Simulation summary

WCrF6 [No. 155]
functional: r2SCAN+U
E_f: -2.77 eV atom⁻¹